PF3(ads) on (Al,Rh)-terminated RhAl(110) with Al(CH3)(ads) already present at 4.0 nm⁻², A = 1.01 nm² / rev-vdW-DF2 / shortest P-Rh distance (adsorbate P, surface Rh): 2.16 Å / length of the longest F-P bond within the adsorbed species: 1.60 Å